First-principles data

## orthorhombic Hg$_{4}$SSe$_{2}$Te in Pmm2
PET-OMAD-S (machine-learned potential) results
mean atomic volume: 29 Å^3/atom